We ran LAK on HfWV2Si4 in Pm and found that its D(E) averaged from about 0.2 eV below to about 0.2 eV above E_F is 0.525 states/eV per atom, its spin polarization near the Fermi level is -15.97 % and its largest local spin magnetic moment μ_spin is 1.205 Bohr magnetons. We ran PBEsol on rock-salt YAs and found that its D(E) averaged from about 0.2 eV below to about 0.2 eV above E_F is 0.118 states/eV per atom, its G_VRH is 53.85 GPa, its modulus of elasticity (Hill average) is 132.7 GPa, its C11 is 200.3 GPa, its C12 is 23.94 GPa and its C44 is 38.26 GPa. We ran optB88-vdW on Ge3C in P6_3mc ((0001)-plane biaxial strain: +0.75%) and found that its D(E) averaged from about 0.2 eV below to about 0.2 eV above E_F is 0.163 states/eV per atom. We ran PBE on PbSrRu2O6 in P4mm (same cell size and shape as PbSrSn2O6) and found that its D(E) averaged from about 0.2 eV below to about 0.2 eV above E_F is 0.419 states/eV per atom and its spin polarization near the Fermi level is -41.88 %. When Nb5C2N3 in R-3m is calculated with optB86b-vdW (remark: doubtful), the D(E) averaged from about 0.2 eV below to about 0.2 eV above E_F is 0.413 states/eV per atom. We ran PBE on MnP-type FeAs in Pnma (+2.4% [001]/[100] shear strain) (remark: doubtful) and found that its D(E) averaged from about 0.2 eV below to about 0.2 eV above E_F is 0.290 states/eV per atom. When Ag5CuSn2 in Pm is calculated with LDA (remark: doubtful: the k-mesh, or the interpolation on it, may be too coarse), the D(E) averaged from about 0.2 eV below to about 0.2 eV above E_F is 0.259 states/eV per atom. When Pb4Sn3Ge in P-43m is calculated with rSCAN, the D(E) averaged from about 0.2 eV below to about 0.2 eV above E_F is 0.167 states/eV per atom. When Si7C in P3m1 (on the lattice of Ge7C) is calculated with TPSS, the D(E) averaged from about 0.2 eV below to about 0.2 eV above E_F is 0.061 states/eV per atom. We ran PBEsol on TaAs in P6_3mc and found that its D(E) averaged from about 0.2 eV below to about 0.2 eV above E_F is 1.093 states/eV per atom, its average electron speed at the Fermi level is 4.391 10⁵ m/s and its relative energy vs. the I41md polymorph is 761.8 meV per atom. We ran r2SCAN on CuInO2 in P4mm (same cell size and shape as CuGaO2) and found that its D(E) averaged from about 0.2 eV below to about 0.2 eV above E_F is 0.317 states/eV per atom and its average electron speed at the Fermi level is 5.381 10⁵ m/s. When HfTaTi2Si4 in Pmmm (at 3 gigapascals) is calculated with optB88-vdW, the D(E) averaged from about 0.2 eV below to about 0.2 eV above E_F is 0.534 states/eV per atom. When rock-salt SnSb in Fm-3m (-2% axial strain in the [111] direction) is calculated with PBE (remark: doubtful: the k-mesh, or the interpolation on it, may be too coarse), the D(E) averaged from about 0.2 eV below to about 0.2 eV above E_F is 0.488 states/eV per atom and the average electron speed at the Fermi level is 12.75 10⁵ m/s. When Hf2ZrTiN4 in P2/m (-2% biaxial strain in the (100) plane) is calculated with SCAN, the D(E) averaged from about 0.2 eV below to about 0.2 eV above E_F is 0.331 states/eV per atom. When BaSi2 in P6/mmm is calculated with PBE+D3(BJ), the D(E) averaged from about 0.2 eV below to about 0.2 eV above E_F is 0.582 states/eV per atom and the average electron speed at the Fermi level is 5.548 10⁵ m/s. We ran PBEsol on PtPdSi in P3m1 and found that its D(E) averaged from about 0.2 eV below to about 0.2 eV above E_F is 0.281 states/eV per atom.